DFT results

The (100) surface plane of monoclinic La2Si2As2P3H (space group P21) was studied in r2SCAN meta-GGA, where its surface energy equals 0.7 J/m2.
Within r2SCAN meta-GGA, the (103) surface of Mg8Ni3Mn2O13 (space group P1) is found to have a surface energy of 1.0 J/m2.
Within r2SCAN meta-GGA, cubic Ni2Al3Ge (space group Pn-3m) is found to have a ratio of the second-greatest to the greatest of the three principal plasma energies of 1, a share of sunlight that a flat surface absorbs of 31 %, a transmittance of daylight through a film 10 nm thick of 31 %, a plasmonic quality −ε1/ε2 at 633 nm of 0.00, a reflectance at 633 nm of 42 % and a contrast of the reflectance between polarisations at 633 nm of 0 points.
Within GGA-PBEsol, orthorhombic Hf3Al2Ge2 (space group Immm) is found to have a density of 9.80 g/cm³, an energy above competing phases of 145 meV/atom and a states at Fermi level of 0.32 per eV per atom.
Within r2SCAN meta-GGA, orthorhombic TcMn3B4 (space group Cmc21) is found to have a net magnetic moment of 1.0 μB/atom.
Within DFT-LDA, orthorhombic LiSi2As3 (space group Cmc21) is found to have a bulk modulus of 56 GPa.
Within r2SCAN meta-GGA, cubic In2GaO4 (space group Fd-3m) is found to have a least plasma energy over polarisations of 3.59 eV, a ratio of the second-greatest to the greatest of the three principal plasma energies of 1, a share of sunlight that a flat surface absorbs of 59 %, a transmittance of daylight through a film 10 nm thick of 87 %, a plasmonic quality −ε1/ε2 at 633 nm of 0.04 and a reflectance at 633 nm of 18 %.
Ni2Cu3Zn4Ga (space group P4/mmm) (spin-orbit: if heavy) was studied in r2SCAN meta-GGA, where its resistivity at 300 K of a square wire 8 nm wide in r2SCAN, with any correction for spin-orbit coupling equals 14.2 μΩ cm.
The (111) surface plane of tetragonal ordered Hf0.5Ti0.5Pt2Zn (space group P4/mmm) was studied in GGA-PBEsol, where its work function equals 4.4 eV.
Within r2SCAN meta-GGA, triclinic Fe2Ga5Ge (space group P-1) is found to have a largest atomic moment of 2.31 μB, a magnetisation of 0.00 T and a size of the spin polarisation at Fermi level of 0.00 %.
Within r2SCAN meta-GGA, monoclinic ordered Tl2Hg0.5Zn2.5Te4 (space group C2) (temperature: 300) is found to have a lattice thermal conductivity in its best direction at 300 K by the Boltzmann equation in r2SCAN of 0.43 W/(m K), a mean lattice thermal conductivity with one isotope of each element at 300 K by the Boltzmann equation in r2SCAN of 0.36 W/(m K), a share of the heat-carrying phonons' scattering that is by four-phonon collisions at 300 K by the Boltzmann equation in r2SCAN of 21.4 %, a free path beyond which half of the heat is carried at 300 K by the Boltzmann equation in r2SCAN of 29.8 nm, a lattice thermal conductivity along a at 300 K by the Boltzmann equation in r2SCAN of 0.33 W/(m K) and a lattice thermal conductivity along b at 300 K by the Boltzmann equation in r2SCAN of 0.32 W/(m K).
Within r²SCAN+rVV10, monoclinic PbSnW2O8 (space group C2) is found to have a net magnetic moment of 0.0 μB/atom.